compound & space group & system & theory & result \\
\hline
cubic perovskite BaMoO$_3$ & Pm$\bar{3}$m & - & r²SCAN-L & electronic DOS in a window of about ±0.4 eV centered on the Fermi energy 0.409 states/eV per atom \\
Sc6OsTe2 & P-62m & Br substituting for Te, 1 in 6 & SG4 & electronic DOS in a window of about ±0.4 eV centered on the Fermi energy 0.968 states/eV per atom \\
hexagonal Co$_3$N & - & F$_\text{N}$ defect, 1 in 6 & WC & electronic DOS in a window of about ±0.4 eV centered on the Fermi energy 1.242 states/eV per atom; DOS spin polarization near E$_F$ -55.64 %; total spin moment per cell 19.86 μ_B; maximum spin magnetic moment on a single atom 1.538 μ_B \\
Pd$_5$Al$_6$ & C2/m & - & PBEsol & electronic DOS in a window of about ±0.4 eV centered on the Fermi energy 0.310 states/eV per atom \\
ScAlGe & I4/mmm & Pb substituting for Ge, 1 in 10 & BEEF-vdW & electronic DOS in a window of about ±0.4 eV centered on the Fermi energy 0.413 states/eV per atom \\
NaBaTa2O6 & Cmmm & neutral O vacancy (site 2 of 2), 30-atom cell & r2SCAN & electronic DOS in a window of about ±0.4 eV centered on the Fermi energy 0.216 states/eV per atom \\
SrAg4In8 & C2/m & neutral H interstitial, 26-atom cell & optB88-vdW & electronic DOS in a window of about ±0.4 eV centered on the Fermi energy 0.323 states/eV per atom \\
Pt$_{16}$Au$_2$Ag$_9$ & C2/m & far pair & MS1 & electronic DOS in a window of about ±0.4 eV centered on the Fermi energy 0.921 states/eV per atom \\
TiRh$_2$Al & I4/mmm & neutral Vac$_\text{Ti}$ defect, 32-atom cell & HSE12s & electronic DOS in a window of about ±0.4 eV centered on the Fermi energy 0.313 states/eV per atom \\
Sc3RuAg2 & P4/mmm & neutral Ru vacancy, 24-atom cell & r2SCAN & electronic DOS in a window of about ±0.4 eV centered on the Fermi energy 0.731 states/eV per atom \\
La$_2$Y$_2$Sn$_2$O & I4/mmm & neutral O$_\text{i}$ defect, 35-atom cell & r2SCAN & electronic DOS in a window of about ±0.4 eV centered on the Fermi energy 0.663 states/eV per atom \\
HfNbTi3C5 & I4mm & Y substituting for Hf, 1 in 5 & PBEsol & electronic DOS in a window of about ±0.4 eV centered on the Fermi energy 0.223 states/eV per atom \\